{"formula": "FeCo3Ni3Ge", "sg": "P4mm", "case": "Mn substituting for Fe, 1 in 4", "xc": "r²SCAN", "density of states within about 0.4 eV of the Fermi level [states/eV per atom]": 0.699, "spin polarisation near the Fermi level [%]": -50.14, "net spin moment of the cell [μB]": 36.59, "largest spin moment on one atom [μB]": 3.228}
{"formula": "cubic TiH2", "case": "neutral C_i center, 48-atom cell", "xc": "LDA", "density of states within about 0.4 eV of the Fermi level [states/eV per atom]": 0.467}
{"formula": "YHfNi4", "sg": "No. 216", "xc": "vdW-DF-C09", "density of states within about 0.4 eV of the Fermi level [states/eV per atom]": 0.706, "shear modulus (Hill average) [GPa]": 75.58, "Young's modulus (Hill average) [GPa]": 198.1, "highest zone-centre vibration of the computed cell [cm⁻¹]": 323.7, "energy of mixing from HfNi2 and YNi2 in the Fd-3m structure [meV/atom]": 45.92, "Poisson's ratio (Hill average)": 0.311}
{"formula": "ZrNbN2", "sg": "No. 51", "case": "neutral C_i center, 32-atom cell", "xc": "PBEsol", "density of states within about 0.4 eV of the Fermi level [states/eV per atom]": 0.361}
{"formula": "TiSi", "sg": "No. 65", "case": "Ge_Si center, under +1.2% of biaxial strain in the (100) plane, 25% Ge", "xc": "PBE", "density of states within about 0.4 eV of the Fermi level [states/eV per atom]": 0.597}
{"formula": "D019 YAl3", "xc": "r²SCAN", "density of states within about 0.4 eV of the Fermi level [states/eV per atom]": 0.298}
{"formula": "TaNiSi", "sg": "No. 216", "case": "neutral Ni_Ta center, 24-atom cell", "xc": "PBE", "density of states within about 0.4 eV of the Fermi level [states/eV per atom]": 0.515}
{"formula": "eta2-AlCu", "sg": "No. 12", "xc": "LDA", "density of states within about 0.4 eV of the Fermi level [states/eV per atom]": 0.198}
{"formula": "beta1-Cu3Al", "sg": "Fm-3m", "case": "neutral Al-on-Cu antisite (next to 8 Cu), 32-atom cell", "xc": "PBE", "density of states within about 0.4 eV of the Fermi level [states/eV per atom]": 0.275}
{"formula": "Fe3Sn", "sg": "No. 225", "case": "neutral V_Sn center, 32-atom cell", "xc": "PBEsol", "density of states within about 0.4 eV of the Fermi level [states/eV per atom]": 0.769, "spin polarisation near the Fermi level [%]": -27.45, "net spin moment of the cell [μB]": 54.4, "largest spin moment on one atom [μB]": 2.637}
{"formula": "MgGa2P2", "sg": "P63/mmc", "case": "Y substituting for Mg, 25% Y", "xc": "WC", "density of states within about 0.4 eV of the Fermi level [states/eV per atom]": 0.156}
{"formula": "FeCoB", "sg": "No. 69", "xc": "PBE", "density of states within about 0.4 eV of the Fermi level [states/eV per atom]": 0.857, "spin polarisation near the Fermi level [%]": -30.69, "largest spin moment on one atom [μB]": 1.924}